crystal & method & boundary energy [J/m²] \\
\hline
Ru (31$\bar{4}$0) grain boundary & r²SCAN (VASP, on a learned potential's structure, cutoff ev: 450, mesh ang: 34, semicore: True) & 1.968 \\
a Σ11(332) grain boundary in Cu & HSE06 (our DFT code, on a learned potential's structure, coarse mesh) & 0.609 \\
Σ27(552) GB in Mo & r²SCAN (VASP, on a learned potential's structure, cutoff ev: 450, mesh ang: 32, semicore: True) & 2.263 \\